- amorphous HfO2 with 6.7×10¹⁴ OH/cm², full inhibitor layer of 1,2-ethanedithiol (bound by ethanedithiol + OH* → C2H5S2* + H2O), 1.19 nm² periodic slab, molecular surface concentration 3.3 nm⁻²: rev-vdW-DF2//r2SCAN+rVV10 (remark: r2SCAN+rVV10 missed its lab check on layers' densities and losses; one patch of a glass that a learned potential made; the full layer is unfavourable at 200 °C and 100 Pa) mean reaction energy per molecule -0.14 eV, reaction energy of putting back the most weakly held molecule 0.22 eV